Compound, Symmetry, Case, Functional, Remark, Result
Sc6RuTe2, P31m, "P substituting for Te, 1 in 6", PET-OMat-S (machine-learned potential), -, substitution energy -0.4 eV
In3Pt2, -, "(0001)-oriented film, approximately 11 Å thick, with Sn on the outermost In sites", DFT-HSE06, -, work function 4.3 eV
FeNi6Rh, "P4/mmm, tetragonal", "neutral Fe vacancy (VFe), relative to the pure elements, supercell of 32 atoms", SevenNet-0 (machine-learned potential), -, formation energy 1.6 eV
B3N2P, C222, "neutral N vacancy (site 3 of 3), 24-atom cell", DFT-r2SCAN, -, mean outward shift of the defect site's first shell of neighbours 0.046 Å; largest shift of a host atom 0.329 Å
In4N3P, "Pm, monoclinic", "neutral N vacancy (VN) (site 1 of 3), 32-atom simulation cell", DFT-HSE06, -, calculated widest gap near the Fermi level 0.587 eV; calculated gap between filled and empty levels 0.000 eV
Ni2SiSr, "Pmmn, orthorhombic", -, HSE12s, -, calculated band gap 0.0 eV
PtS2Se2Ti, "Pm, monoclinic", "neutral Li interstitial defect (Li_i), relative to the pure elements, supercell of 24 atoms", r²SCAN+rVV10, -, formation energy -1.6 eV
BeSe4Zn3, "I-42m, tetragonal", -, HSEsol, -, calculated band gap 2.8 eV
BaO6Sn4Sr, "Amm2, orthorhombic", -, DFT-HSE06, -, calculated band gap 1.2 eV
Bi2O6Zn, "P-31m, trigonal", "(11-20) slab, 10.9 Å thick film", DFT-HSE06, -, surface energy 0.8 J/m²
CdZn2Te3, Imm2, "(010) surface, 19.7 Å film", vdW-DF2, -, electron affinity 4.5 eV
CInZr3, "C2/m, monoclinic", "(110) slab, 8.4 Å thick film", SG4, -, work function 3.3 eV
CoIrRhTa, "P-1, triclinic", -, DFT-PBEsol, -, density of states within about 0.4 eV of the Fermi level 0.702 states/eV per atom; shear modulus (Hill average) 177.7 GPa; Young's modulus (Hill average) 446.3 GPa; Poisson's ratio (Hill average) 0.256; longitudinal speed of sound in a polycrystal 5.753 km/s; transverse speed of sound in a polycrystal 3.295 km/s
Fe2Ir, Cmcm, "(001) surface, 8.0 Å film", SevenNet-0 (machine-learned potential), not the ground state, surface energy 1.7 J/m²
zirconium silicate, "I41/amd, tetragonal", "substitutional Ga on the Zr site (GaZr), 1/6 substitution", BEEF-vdW, "doubtful: the moment doesn't fit the electron count, so bands are partly filled on this k-mesh", net spin moment of the cell 0.697 μB; largest spin moment on one atom 0.043 μB
La5OSi3, "P63/mcm, hexagonal", -, BLYP, -, density of states within about 0.4 eV of the Fermi level 0.668 states/eV per atom
Ga2OSc6, "Fm-3m, cubic", -, HISS, -, density of states within about 0.4 eV of the Fermi level 0.823 states/eV per atom
RuTa4, "I4/m, tetragonal", "(100) slab, 3.6 Å thick film", mBEEF, -, calculated band gap 0.0 eV
BaInTaO5, C2/c, "(110) surface, 11.0 Å film", DFT-HSE06, -, surface energy 0.8 J/m²
AlB2-type yttrium diboride, "P6/mmm, hexagonal", "substitutional Lu on the Y site (LuY), 1/8 substitution", r²SCAN+rVV10, doubtful: it includes the strain energy of another functional's geometry, substitution energy -0.3 eV
Ti3Pt2NiGe3, Imm2, -, DFT-HSE06, -, formation energy -0.9 eV per atom
AgLuTe2, "P-3m1, trigonal", -, DFT-r2SCAN, -, formation energy -1.0 eV per atom
AgCsS3, "C2/c, monoclinic", -, DFT-r2SCAN, -, formation energy -0.6 eV per atom
IrScY, "Pnma, orthorhombic", -, DFT-PBEsol, -, bulk modulus 98 GPa